First-principles data

We ran r2SCAN on HSE06 geometries on indium-site magnesium complexed with oxygen-site nitrogen in bixbyite In2O3 (charge +2, spin 1, on the In site with 6 O at a mean 2.19 Å, about C1 symmetry, nucleus: In with 5 O at 2.10 to 2.18 Å and 1 N at 2.51 Å, 2.51 Å from the atom with the most spin) and found that its e²Qq/h of ¹¹⁵In is 187 MHz and its Voronoi spin population of the atom is 0.018 electrons.
We ran DD-PBE0 on HSE06 geometries on tin-site aluminum complexed with tin-site indium in rutile SnO2 (#136) (charge -1, spin 1/2, about Cs symmetry, nucleus: In with 6 O at 2.11 to 2.31 Å, part of the defect, 2.31 Å from the atom with the most spin) and found that its e²Qq/h of ¹¹⁵In is 168 MHz and its Voronoi spin population of the atom is -0.004 electrons.
We ran PBEsol on HSE06 geometries on oxygen-site nitrogen complexed with an indium vacancy defect in indium gallium zinc oxide InGaZnO4 (#10) (Ga and Zn ordered in rows, charge -1, spin 1/2, on the In site with 6 O at a mean 2.19 Å and the O site with 1 Ga and 3 In at a mean 2.15 Å, about C1 symmetry, nucleus: In with 5 O at 2.03 to 2.18 Å, 3.34 Å from the atom with the most spin) (remark: this charge is never the stable one) and found that its e²Qq/h of ¹¹⁵In is 350 MHz and its Voronoi spin population of the atom is 0.006 electrons.
When zirconium-site indium in monoclinic ZrO2 (charge 0, spin 1/2, about C1 symmetry, nucleus: In with 6 O at 2.10 to 2.36 Å, part of the defect, 2.5 Å from the atom with the most spin) is calculated with hybrid DFT (HSE06) (remark: a lower, rearranged state exists), the e²Qq/h of ¹¹⁵In is 162 MHz, the asymmetry of the EFG tensor is 0.23, the Voronoi spin population of the atom is 0.001 electrons, the s-projected spin magnetization within the atom's PAW sphere is -0.005 electrons, the p-orbital spin population in the atom's PAW sphere is -0.003 electrons and the d-projected spin magnetization within the atom's PAW sphere is 0.006 electrons.